Crystal & Symmetry & Case & Theory & Remark & Surface energy γ [J/m2] \\
\hline
CaAu(110) surface & Pm$\bar{3}$m & - & DFT-PBE & - & 0.6 \\
MgAu$_8$(001) surface & C2/m & - & DFT-r2SCAN & - & 0.8 \\
LiYTe2 & P-3m1 & (0001) surface, another cut & r²SCAN+rVV10 & may be polar & 0.9 \\
ScPo(10$\bar{1}$0) surface & P6$_3$/mmc & - & r²SCAN+rVV10 & - & 0.7 \\
Cu$_2$ZrGa(100) surface & Fm$\bar{3}$m & - & DFT-PBE & - & 1.6 \\
2H-PbI2 & P-3m1 & (01-13) surface & r²SCAN+rVV10 & - & 0.2 \\
Dy$_2$NiSi$_2$(013) surface & Immm & - & DFT-r2SCAN & - & 1.5 \\
(110) AuHg$_4$Te$_5$ surface & No. 44 & - & DFT-PBE & - & 0.1 \\